a wurtzite-phase Al₀.₆₇Sc₀.₃₃N(0001) layer between two platinum (111) contacts held at the same potential (8 cation planes thick, ordered alloy with zigzag chains of the rarer cation, fcc Pt strained to fit the film, abrupt single-domain model, polarized from bottom to top, with one added H atom in the layer of cation plane 2 from the bottom, one per 55 Å², neutral cell) was studied in spin-polarized r²SCAN+rVV10 on geometries relaxed without spin (remark: not checked against measurements), where its uncorrected formation energy of the extra H referenced to H₂ at 0 K equals 0.25 eV.